With HSE06@PBE, we obtain for a sheet of boron nitride (BN) a valence band maximum below the vacuum level of 6.6 eV.